## hydrogen-passivated silicon (111) surface outside the reaction site, reaction SiHCl3(g) → SiCl3* + H* (dissociative adsorption) at two neighbouring top atoms (bare Si and bare Si), 1.15 nm² simulation cell
RPBE//r²SCAN+rVV10 results
remark: not checked against measurements
binding energy before reaction (negative if bound): 0.22 eV
reaction energy with the separated reactants as the zero of energy, to the product: -1.76 eV

## α-cristobalite SiO2(101) with 4.9 single silanols per nm², reaction O-AlCl2* + H2O → O-AlCl(OH)* + HCl (co-reactant's ligand exchange; following O-H* + AlCl3 → O-AlCl2* + HCl; the grafted Al is bonded to one O and one OH of the surface), 1.63 nm² cell
rev-vdW-DF2//r²SCAN+rVV10 results
remark: not checked against measurements
binding energy before reaction (negative if bound): -0.95 eV
reaction energy ΔE, separated reactants → separated products: 0.20 eV
reaction energy at the most stable site found, from separated reactants to separated products: 0.10 eV
E(adsorbed products) − E(separated reactants), before desorption: -0.28 eV
energy required to desorb the gaseous product: 0.48 eV